Task: estimate the SOGGA result for a two-dimensional structure of Ga2S2Te.
Answer: work function 5.29 eV

Task: estimate the DFT (PBEsol) result for a film, in (100) orientation, of Ru4Ni3 (around 8 Å thick, {221} surface in the parent cubic setting, substitutional Ir on the outermost Ru sites).
Answer: work function 4.96 eV

Q: What does DFT (PBEsol) give for the (0001) surface of VRu3 in P63/mmc (d_slab = 6.3 Å)?
A: The work function is 4.80 eV.

Task: estimate the DFT (r2SCAN) result for the (100) surface of Sc3BiTe2 in I4/mmm (8.3 Å film).
Answer: work function 3.56 eV